DFT results

1. Zr₃CCl₈ in Fmmm, No. 69: DFT (r2SCAN) volume 37.1 Å³ per atom
2. ordered Ga₀.₅Al₀.₅AsO₄ in P1̄, No. 2: r²SCAN+rVV10 effective mass of electrons 0.32 m0
3. Co6OsAl in P-6m2: DFT (r2SCAN) (remark: the magnetic order is undecided) net spin moment 1.04 μ_B/atom
4. TlGa3(BO3)4 in R-3c: r²SCAN+rVV10 net spin moment 0.00 μ_B/atom